Computed values

A surface Si atom (bonded to F and 3 Si, and to N of the adsorbate; 1.2 Å below the adsorbate-free surface's top heavy atom) beside intact adsorbed ZrCp(NMe2)3 on Si(100)-(2×1) with two F atoms per dimer, one at each end (at a coverage of 0.85/nm²) was studied in r2SCAN ΔSCF on r2SCAN+rVV10 geometries (remark: its lab check passed, but had no case like this; at best metastable, as a reacted form is lower), where its core-level Si 2p3/2 binding energy (from the vacuum level of the adsorbate-free surface, calibrated to one measured line) equals 106.76 eV, its core-level Si 2p3/2 binding-energy shift (relative to the substrate's own line) equals 1.22 eV, its initial-state part of the Si 2p3/2 shift (relative to the substrate's own line) equals 0.98 eV and its final-state (screening) part of the Si 2p3/2 shift (relative to the substrate's own line) equals 0.24 eV.

Within r2SCAN ΔSCF on r2SCAN+rVV10 geometries, a surface Si atom (bonded to Cl and 2 Ge, and to O of the adsorbate; 2.0 Å below the adsorbate-free surface's top heavy atom) beside reacted RuO4 (split into O2Ru (on Ge and Si), O (on Ge and Si) and O (on Si)) on Si0.5Ge0.5(100)-(2×1) with the dangling bond of every dimer atom saturated by one Cl (at a coverage of 0.82/nm²) (remark: its lab check passed, but had no case like this; one random arrangement of the alloy; other products may be lower) is found to have a core-level Si 2p3/2 binding energy (from the vacuum level of the adsorbate-free surface, calibrated to one measured line) of 106.63 eV, a core-level Si 2p3/2 binding-energy shift (relative to the substrate's own line) of 1.32 eV, an initial-state part of the Si 2p3/2 shift (relative to the substrate's own line) of 0.71 eV and a final-state (screening) part of the Si 2p3/2 shift (relative to the substrate's own line) of 0.61 eV.

A Si atom (in Br2Si; bonded to 2 Br, and to O and Ir of the surface) of reacted SiBr4 (split into Br2Si (on Ir and O) and 2 × Br (on Ir)) on p(2×2)-O/Ir(111) (0.25 ML, fcc hollow) (at a coverage of 0.98/nm²) was studied in RPBE ΔSCF on r2SCAN+rVV10 geometries (remark: its lab check passed, but had no case like this; other products may be lower), where its core-level Si 2p3/2 binding energy (from the Fermi level, calibrated to one measured line) equals 100.56 eV.

Within HSE06 ΔSCF on r2SCAN+rVV10 geometries, a Si atom (bonded to 2 H and N, and to 2 O of the surface) of intact adsorbed SiH3(NMe2) on hydroxylated monoclinic HfO2(-111) surface (2.3 terminal OH/nm², 2.3 bridging OH/nm²) (at a coverage of 0.76/nm²) (remark: its lab check passed, but had no case like this) is found to have a core-level Si 2p3/2 binding energy (from the vacuum level of the adsorbate-free surface, calibrated to one measured line) of 106.32 eV.

A surface Si atom (bonded to 2 Si and 3 Ti, and to O and C of the adsorbate; level with the adsorbate-free surface's top heavy atom; one of 2 alike) beside intact adsorbed Mo(CO)6 on bare C54-TiSi2(001) (coverage 0.64 per nm²) was studied in r2SCAN ΔSCF on r2SCAN+rVV10 geometries (remark: its lab check passed, but had no case like this; the thin slab distorts; the surface is metastable, as it has a lower form; at best metastable, as a reacted form is lower), where its core-level Si 2p3/2 binding energy (from the Fermi level, calibrated to one measured line) equals 100.20 eV, its core-level Si 2p3/2 binding-energy shift (relative to the substrate's own line) equals 1.23 eV, its initial-state part of the Si 2p3/2 shift (relative to the substrate's own line) equals 1.06 eV and its final-state (screening) part of the Si 2p3/2 shift (relative to the substrate's own line) equals 0.17 eV.

A surface Si atom (bonded to 4 Ni and Si, and to Pt of the adsorbate; 0.1 Å below the adsorbate-free surface's top heavy atom) beside reacted Pt(MeCp)Me3 (split into C2H6Pt (on Ni and Si), C6H7 (on Ni and Si) and CH3 (on Si)) on bare NiSi(010), in the setting Pnma, whose b is the shortest axis (coverage 0.89 per nm²) was studied in r2SCAN ΔSCF on r2SCAN+rVV10 geometries (remark: its lab check passed, but had no case like this; the thin slab distorts; the surface is metastable, as it has a lower form; other products may be lower), where its core-level Si 2p3/2 binding energy (from the Fermi level, calibrated to one measured line) equals 99.60 eV, its core-level Si 2p3/2 binding-energy shift (relative to the substrate's own line) equals 0.03 eV, its initial-state part of the Si 2p3/2 shift (relative to the substrate's own line) equals 0.11 eV and its final-state (screening) part of the Si 2p3/2 shift (relative to the substrate's own line) equals -0.08 eV.

Within r2SCAN ΔSCF on r2SCAN+rVV10 geometries, a surface Si atom (bonded to 3 N, and to N of the adsorbate; 0.2 Å below the adsorbate-free surface's top heavy atom; one of 2 alike) beside reacted HfCp(NMe2)3 (split into C11H22HfN3 (on N and Si) and H (on N)) on bare (0001) face of beta-Si3N4 (at a coverage of 0.67/nm²) (remark: its lab check passed, but had no case like this; the surface is metastable, as it has a lower form; other products may be lower) is found to have a core-level Si 2p3/2 binding energy (from the vacuum level of the adsorbate-free surface, calibrated to one measured line) of 106.37 eV, a core-level Si 2p3/2 binding-energy shift (relative to the substrate's own line) of -0.44 eV, an initial-state part of the Si 2p3/2 shift (relative to the substrate's own line) of -0.36 eV and a final-state (screening) part of the Si 2p3/2 shift (relative to the substrate's own line) of -0.08 eV.

Within r2SCAN ΔSCF on r2SCAN+rVV10 geometries, a Si atom (bonded to 3 O and C) of intact adsorbed (3-aminopropyl)triethoxysilane on amorphous SiO2 with 4.1 F per nm² (coverage 0.69 per nm²) (remark: its lab check passed, but had no case like this; one small patch, and a learned potential made the glass; the surface is metastable, as it has a lower form) is found to have a core-level Si 2p3/2 binding energy (from the vacuum level of the adsorbate-free surface, calibrated to one measured line) of 107.56 eV, a core-level Si 2p3/2 binding-energy shift (relative to the substrate's own line) of -1.95 eV, an initial-state part of the Si 2p3/2 shift (relative to the substrate's own line) of -1.68 eV and a final-state (screening) part of the Si 2p3/2 shift (relative to the substrate's own line) of -0.27 eV.